Calculated properties

1. hexagonal Cu₂Hf (space group P6/mmm, No. 191), +0.75% equibiaxial strain in (0001): HSEsol lowest optical phonon at the zone centre (negative if imaginary) 114.9 cm⁻¹
2. NbVFe (space group Imma), -2.4% biaxial strain in the (010) plane: DFT-r2SCAN lowest optical phonon at the zone centre (negative if imaginary) 115.0 cm⁻¹
3. rhombohedral CuGaLaNi (space group R3m, No. 160), ε = +3% along [11̄00], all other strain components zero: DFT-r2SCAN lowest optical phonon at the zone centre (negative if imaginary) 78.45 cm⁻¹
4. monoclinic Cl₂GaI (space group C2/m, No. 12), 6 GPa: PET-OMat-S+D3(BJ) (machine-learned potential) lowest optical phonon at the zone centre (negative if imaginary) -39.47 cm⁻¹
5. ScO2 (space group P-1), +1% uniaxial strain along [001]: DFT-PBEsol lowest optical phonon at the zone centre (negative if imaginary) 83.47 cm⁻¹
6. Al4SbAsBi2 (space group I-4): DFT-PBEsol lowest optical phonon at the zone centre (negative if imaginary) 49.07 cm⁻¹
7. CaMgAu2 (space group P4/mmm): DFT (LDA) lowest optical phonon at the zone centre (negative if imaginary) 65.50 cm⁻¹
8. Sc2SnP (space group Cmcm), on the lattice of Sc2GaP: DFT-PBEsol lowest optical phonon at the zone centre (negative if imaginary) 70.01 cm⁻¹
9. hexagonal CCdNb₂ (space group P6₃/mmc, No. 194): DFT-PBEsol lowest optical phonon at the zone centre (negative if imaginary) 60.61 cm⁻¹, resistivity from phonons at 300 K (in the basal plane) 48.20 μΩ cm, resistivity from phonons at 300 K (along c) 36.51 μΩ cm, electron-phonon coupling constant λ 0.305, electrons' mean free path at 300 K 5.888 nm
10. cubic CuNb₂Ru (space group Fm3̄m, No. 225): DFT-PBEsol lowest optical phonon at the zone centre (negative if imaginary) 52.01 cm⁻¹
11. monoclinic InPS₂Se₂ (space group C2, No. 5): DFT-r2SCAN lowest optical phonon at the zone centre (negative if imaginary) 52.87 cm⁻¹
12. cubic Ta₂TiW (space group Fm3̄m, No. 225), in the Ta₂WCu lattice: DFT-HSE06 lowest optical phonon at the zone centre (negative if imaginary) 129.1 cm⁻¹